First-principles data

TiNb4 in I4/m, no. 87 | DFT-r2SCAN | volume per atom 18 Å^3/atom
Co3Ni2 in P4/mmm, no. 123 | optB88-vdW | volume per atom 11 Å^3/atom
GeSi5N8 in F-43m, no. 216 | SevenNet-0+D3(BJ) (machine-learned potential) | volume per atom 9 Å^3/atom
Zr3Rh2PdAl3 in P-62m | r2SCAN-L | volume per atom 17 Å^3/atom
TiTaGe in P4/nmm | DFT-PBEsol | volume per atom 17 Å^3/atom
MgTiN2 in I41/amd, no. 141 | TM | volume per atom 10 Å^3/atom
Fe5Co2Sn in I4/mmm, no. 139 | MACE-MPA-0 (machine-learned potential) (remark: doubtful: it relaxed to a cell whose proportions differ from the given one's by over 8%) | volume per atom 13 Å^3/atom
LiCrSe2 in R-3m, no. 166 | PET-OMat-S (machine-learned potential) | volume per atom 19 Å^3/atom